Simulation summary

Task: estimate the r²SCAN+rVV10 result for a surface Ru atom (bonded to 2 H and 9 Ru, and to N of the adsorbate; 0.1 Å above the adsorbate-free surface's top heavy atom; one of 3 alike) beside reacted atomic N (turned into NH (with H from the slab, on Ru)) on 1 ML H(fcc)/Ru(0001) (coverage 0.99 per nm²) (remark: other products may be lower).
Answer: internuclear distance of the ruthenium-hydrogen bond 1.85 Å, minimum Ru–Ru bond length 2.61 Å, largest bonded Ru–Ru distance 2.75 Å and bond length between surface Ru and adsorbate N 2.00 Å